At the r2SCAN with semicore states level, a Zn atom (bonded to 5 O at 1.97 to 2.13 Å) in non-crystalline Ga-Zn oxide of metal composition Ga:Zn = 2:1 (defect-free, melt-quenched sample 7) (remark: such values missed their lab check; a learned potential made the glass) shows a ⁶⁷Zn quadrupolar coupling constant C_Q of 17.5 MHz.
According to LAK on r2SCAN geometries, a Zn atom (bonded to 5 O at 1.97 to 2.33 Å) in non-crystalline Ga-Zn oxide of metal composition Ga:Zn = 1:5 (defect-free, melt-quenched sample 6) (remark: such values missed their lab check; a learned potential made the glass) has a ⁶⁷Zn quadrupolar coupling constant C_Q of 25.4 MHz.
At the LAK on r2SCAN geometries level, a Zn atom (bonded to 4 O; 3.31 Å from the defect) at interstitial H (charge -1; as H on metal; nearest metals Zn at 1.7 Å, In at 1.9 Å, Zn at 2.2 Å, Zn at 3.3 Å and Zn at 3.3 Å) in amorphous In-Ga-Zn oxide (In:Ga:Zn = 5:1:6) (remark: such values missed their lab check; a learned potential made the glass; usually not the lowest form at this charge) shows a ⁶⁷Zn quadrupolar coupling constant C_Q of 29.1 MHz.
At the r2SCAN with semicore states level, a Zn atom (bonded to 5 O at 2.02 to 2.17 Å) in amorphous In-Ga-Zn oxide (In:Ga:Zn = 2:3:1) (defect-free, quenched sample 5) (remark: such values missed their lab check; a learned potential made the glass) shows a ⁶⁷Zn quadrupolar coupling constant C_Q of -10.5 MHz.
At the LAK on r2SCAN geometries level, a Zn atom (bonded to 4 O; 3.28 Å from the defect) at interstitial H (charge -1; as H on metal; nearest metals Zn at 1.7 Å, Zn at 1.8 Å, Zn at 2.7 Å, Zn at 3.0 Å and Zn at 3.3 Å) in amorphous Ga-Zn oxide (Ga:Zn = 1:2) (remark: such values missed their lab check; a learned potential made the glass; usually not the lowest form at this charge; includes a lasting rearrangement of the glass) shows a ⁶⁷Zn quadrupolar coupling constant C_Q of 13.4 MHz.
According to HSE06 on r2SCAN geometries, a Zn atom (bonded to 4 O; 3.66 Å from the defect) at an O vacancy (charge +2; the missing O was bonded to 2 Ga and 2 Zn; nearest metals Ga at 1.8 Å, Ga at 2.0 Å, Zn at 2.1 Å, Zn at 2.6 Å and Zn at 3.4 Å) in non-crystalline Ga-Zn oxide of metal composition Ga:Zn = 1:1 (remark: such values missed their lab check; a learned potential made the glass) has a ⁶⁷Zn quadrupolar coupling constant C_Q of 40.6 MHz.
According to LAK on r2SCAN geometries, a Zn atom (bonded to 4 O; 3.65 Å from the defect) at interstitial H (charge +1; as a hydroxyl; nearest metals Zn at 2.3 Å, Zn at 2.4 Å, In at 2.5 Å, In at 2.7 Å and Zn at 2.9 Å) in non-crystalline In-Zn oxide of metal composition In:Zn = 1:5 (remark: such values missed their lab check; a learned potential made the glass) has a ⁶⁷Zn quadrupolar coupling constant C_Q of 13.3 MHz.
According to r2SCAN, a Zn atom (bonded to 4 O; 2.84 Å from the defect) at an O vacancy holding two H (charge +2; as one H on metal and a hydroxyl; the missing O was bonded to 2 In and 2 Zn; nearest metals Zn at 1.9 Å, In at 2.4 Å, Zn at 2.7 Å, In at 2.7 Å and Zn at 3.1 Å) in non-crystalline In-Zn oxide of metal composition In:Zn = 1:2 (remark: such values missed their lab check; a learned potential made the glass) has a ⁶⁷Zn quadrupolar coupling constant C_Q of 19.4 MHz and an EFG asymmetry parameter η of 0.40.
According to LAK on r2SCAN geometries, a Zn atom (bonded to 3 O; to 4 O without the defect; 2.61 Å from the defect) at an O vacancy (charge 0; the missing O was bonded to 3 In and 1 Zn; nearest metals In at 2.1 Å, In at 2.1 Å, Zn at 2.6 Å, In at 2.9 Å and Zn at 3.7 Å) in amorphous InGaZnO_x (In/Ga/Zn molar ratio 10/1/1) (remark: such values missed their lab check; a learned potential made the glass) has a ⁶⁷Zn quadrupolar coupling constant C_Q of 49.9 MHz.
According to HSE06 on r2SCAN geometries, a Zn atom (bonded to 6 O; to 5 O without the defect; 3.52 Å from the defect) at interstitial H (charge -1; as a hydroxyl; nearest metals Ga at 2.3 Å, Ga at 2.6 Å, Ga at 2.7 Å, Zn at 3.0 Å and Ga at 3.2 Å) in non-crystalline Ga-Zn oxide of metal composition Ga:Zn = 5:1 (remark: such values missed their lab check; a learned potential made the glass; metals trap two of the electrons; includes a lasting rearrangement of the glass) has a ⁶⁷Zn quadrupolar coupling constant C_Q of -33.3 MHz.
According to HSE06 on r2SCAN geometries, a Zn atom (bonded to 4 O; to 5 O without the defect; 2.17 Å from the defect) at an O vacancy (charge +2; the missing O was bonded to 2 In, 1 Ga and 1 Zn; nearest metals Ga at 2.0 Å, In at 2.1 Å, Zn at 2.2 Å, In at 2.2 Å and In at 3.4 Å) in amorphous InGaZnO_x (In/Ga/Zn molar ratio 3/2/1) (remark: such values missed their lab check; a learned potential made the glass) has a ⁶⁷Zn quadrupolar coupling constant C_Q of 14.4 MHz.
At the LAK on r2SCAN geometries level, a Zn atom (bonded to 3 O; to 4 O without the defect; 2.38 Å from the defect) at an O vacancy holding one H (charge +1; as H on metal; the missing O was bonded to 2 In and 1 Zn; nearest metals In at 2.1 Å, Zn at 2.5 Å, Zn at 2.6 Å, In at 2.7 Å and Zn at 3.2 Å) in amorphous InGaZnO_x (In/Ga/Zn molar ratio 2/1/2) (remark: such values missed their lab check; a learned potential made the glass) shows a ⁶⁷Zn quadrupolar coupling constant C_Q of 55.2 MHz.
According to r2SCAN, a Zn atom (bonded to 4 O; 3.36 Å from the defect) at interstitial H (charge +1; as a hydroxyl; nearest metals Zn at 2.4 Å, In at 2.8 Å, In at 2.8 Å, In at 2.9 Å and In at 3.2 Å) in non-crystalline In-Zn oxide of metal composition In:Zn = 2:1 (remark: such values missed their lab check; a learned potential made the glass) has a ⁶⁷Zn quadrupolar coupling constant C_Q of -15.5 MHz and an EFG asymmetry parameter η of 0.31.
According to HSE06 on r2SCAN geometries, a Zn atom (bonded to 4 O; 2.79 Å from the defect) at an O vacancy (charge 0; the missing O was bonded to 3 In and 1 Zn; nearest metals In at 1.9 Å, Zn at 2.3 Å, In at 2.4 Å, In at 2.5 Å and Zn at 2.8 Å) in amorphous InGaZnO_x (In/Ga/Zn molar ratio 2/1/3) (remark: such values missed their lab check; a learned potential made the glass; it may ionize in a larger cell) has a ⁶⁷Zn quadrupolar coupling constant C_Q of 21.5 MHz.
According to LAK on r2SCAN geometries, a Zn atom (bonded to 4 O; 1.83 Å from the defect) at an O vacancy (charge +2; the missing O was bonded to 1 In, 1 Ga and 1 Zn; nearest metals Zn at 1.8 Å, Ga at 2.0 Å, In at 2.6 Å, In at 3.3 Å and In at 3.4 Å) in amorphous InGaZnO_x (In/Ga/Zn molar ratio 3/1/2) (remark: such values missed their lab check; a learned potential made the glass; the structure isn't a minimum in HSE06) has a ⁶⁷Zn quadrupolar coupling constant C_Q of 14.3 MHz.
According to LAK on r2SCAN geometries, a Zn atom (bonded to 4 O at 1.91 to 2.07 Å) in amorphous InGaZnO_x (In/Ga/Zn molar ratio 1/1/4) (defect-free, melt-quenched sample 6) (remark: such values missed their lab check; a learned potential made the glass) has a ⁶⁷Zn quadrupolar coupling constant C_Q of 21.7 MHz.
At the r2SCAN level, a Zn atom (bonded to 3 O; to 4 O without the defect; 2.84 Å from the defect) at an O vacancy with one H 2.5 Å away (charge -1; as H on metal; the missing O was bonded to 1 In and 2 Zn; the metals nearest to the vacant site are Zn at 1.2 Å, In at 1.9 Å, Zn at 2.8 Å, Ga at 3.1 Å and Ga at 3.4 Å) in amorphous InGaZnO4 of low density (5.24 g/cm³) (remark: such values missed their lab check; a learned potential made the glass; metals trap two of the electrons, and in HSE06 such forms are almost never as stable as charge +1) shows a ⁶⁷Zn quadrupolar coupling constant C_Q of 50.9 MHz and an EFG asymmetry parameter η of 0.11.
At the HSE06 on r2SCAN geometries level, a Zn atom (bonded to 4 O; 3.58 Å from the defect) at an O vacancy holding one H (charge -1; as H on metal; the missing O was bonded to 2 Ga and 1 Zn; nearest metals Ga at 1.7 Å, Zn at 1.9 Å, Ga at 2.5 Å, Zn at 3.2 Å and Ga at 3.3 Å) in amorphous In-Ga-Zn oxide (In:Ga:Zn = 1:3:6) (remark: such values missed their lab check; a learned potential made the glass; it may ionize in a larger cell; metals trap two of the electrons, and in HSE06 such forms are almost never as stable as charge +1) shows a ⁶⁷Zn quadrupolar coupling constant C_Q of -20.1 MHz.
According to r2SCAN, a Zn atom (neighbours O at 1.91, 1.96 and 2.07 Å; H at 1.60 Å; nearest metal Zn at 2.82 Å; 1.6 Å from the defect) at an O vacancy with one H 2.3 Å away (charge -1; as H on metal; the missing O was bonded to 1 In and 3 Zn; the metals nearest to the vacant site are In at 1.5 Å, Zn at 1.7 Å, Zn at 1.9 Å, Zn at 2.4 Å and Zn at 3.4 Å) in non-crystalline In-Zn oxide of metal composition In:Zn = 1:1 (remark: such values missed their lab check; a learned potential made the glass; it may ionize in a larger cell; metals trap two of the electrons, and in HSE06 such forms are almost never as stable as charge +1; the sign means little, as η is near 1) has a ⁶⁷Zn quadrupolar coupling constant C_Q of 22.9 MHz and an EFG asymmetry parameter η of 0.91.
At the r2SCAN level, a Zn atom (bonded to 4 O; 2.92 Å from the defect) at an O vacancy holding one H (charge -1; as H on metal; the missing O was bonded to 2 Ga and 1 Zn; nearest metals Ga at 1.5 Å, Ga at 1.7 Å, Zn at 2.3 Å, Ga at 3.2 Å and Ga at 3.3 Å) in amorphous InGaZnO_x (In/Ga/Zn molar ratio 1/3/2) (remark: such values missed their lab check; a learned potential made the glass; metals trap two of the electrons, and in HSE06 such forms are almost never as stable as charge +1) shows a ⁶⁷Zn quadrupolar coupling constant C_Q of 22.7 MHz and an EFG asymmetry parameter η of 0.39.
At the HSE06 on r2SCAN geometries level, a Zn atom (with a share of the trapped electrons; neighbours O at 1.97, 2.03 and 2.08 Å; nearest metal Zn at 2.42 Å; 1.64 Å from the defect) at an O vacancy with one H 2.4 Å away (charge -1; as H on metal; the missing O was bonded to 1 In, 1 Ga and 2 Zn; the metals nearest to the vacant site are Zn at 1.5 Å, Zn at 1.6 Å, In at 2.0 Å, Ga at 3.0 Å and Ga at 3.6 Å) in amorphous In-Ga-Zn oxide (In:Ga:Zn = 1:1:2) (remark: such values missed their lab check; a learned potential made the glass; it may ionize in a larger cell; metals trap two of the electrons, and in HSE06 such forms are almost never as stable as charge +1; includes a lasting rearrangement of the glass) shows a ⁶⁷Zn quadrupolar coupling constant C_Q of -12.3 MHz and an EFG asymmetry parameter η of 0.76.
At the r2SCAN level, a Zn atom (bonded to 4 O; 3.49 Å from the defect) at an O vacancy holding one H (charge +1; as H on metal; the missing O was bonded to 4 Zn; nearest metals Zn at 1.9 Å, Zn at 2.0 Å, Zn at 2.1 Å, Zn at 2.7 Å and Zn at 3.4 Å) in non-crystalline In-Zn oxide of metal composition In:Zn = 1:3 (remark: such values missed their lab check; a learned potential made the glass) shows a ⁶⁷Zn quadrupolar coupling constant C_Q of -19.4 MHz and an EFG asymmetry parameter η of 0.52.
According to r2SCAN, a Zn atom (bonded to 4 O; 3.41 Å from the defect) at an O vacancy holding two H (charge 0; as two H on metals; the missing O was bonded to 2 In, 1 Ga and 1 Zn; nearest metals Zn at 2.1 Å, In at 2.2 Å, Ga at 2.3 Å, In at 2.4 Å and In at 3.3 Å) in amorphous InGaZnO_x (In/Ga/Zn molar ratio 1/2/1) (remark: such values missed their lab check; a learned potential made the glass) has a ⁶⁷Zn quadrupolar coupling constant C_Q of 15.5 MHz and an EFG asymmetry parameter η of 0.77.